Within r2SCAN+rVV10, the reaction O-H* + GeF4 → O-GeF3* + HF (first ligand exchange) on (0001) surface of α-Al2O3, hydroxylated with 15.3 bridging OH per nm² (1.37 nm² cell) is found to have a vacuum-aligned highest occupied eigenvalue of the initial slab of -5.57 eV, a lowest unoccupied energy level of the starting slab with respect to vacuum of -0.60 eV, a vacuum-aligned highest occupied eigenvalue of the slab in the final state without any gas-phase product of -6.43 eV and a post-reaction slab LUMO (vs. vacuum, any volatile product removed) of -1.93 eV.
the aqueous cleavage of the Al-P bond of AlCl2(H2O)-PH2 (a cluster model of AlP) by acid hydrolysis with H3O⁺ (3 further explicit waters, etchant at 1 mol/L, hydrolysis) was studied in ωB97M-V/C-PCM//B3LYP-D4 (remark: this method missed its lab check; the metal has fewer neighbors than in many solids, so may react far more easily than its film; the metal may hold too few waters; ωB97M-V's barriers on metals are below measured ones), where its overall free-energy barrier ΔG‡ (25 °C, largest climb from the reactants or any earlier minimum) equals 40.2 kJ mol⁻¹ and its per-bond log10 TST rate (rate in s⁻¹) for 1 M etchant at T = 25 °C equals 5.7.
gaseous La(OAc)3 (name: tris(acetato)lanthanum) was studied in binary-encounter-Bethe (BEB) theory on G0W0 levels//ωB97X-D3(BJ) (remark: not checked against measurements), where its total electron impact ionisation cross-section at 12 eV equals 0.498 Å², its total electron impact ionisation cross-section at 15 eV equals 2.59 Å², its total electron impact ionisation cross-section at 20 eV equals 8.04 Å², its total electron impact ionisation cross-section at 30 eV equals 16.8 Å², its total electron impact ionisation cross-section at 50 eV equals 25.3 Å² and its total electron impact ionisation cross-section at 70 eV equals 27.9 Å².
Within RPBE//rev-vdW-DF2, the reaction Al(N(CH3)2)3* → Al(N(CH3)2)2* + N(CH3)2* on Al/Sc-terminated Al3Sc(111) precovered with 3.4 N(CH3)2 per nm² (2.03 nm² cell) (remark: the layer rearranges into a higher form than its reference, and a lower one may exist; any barrier to entering the layer is left out) is found to have an energy of the activated complex relative to the reactant in the gas phase of 2.75 eV.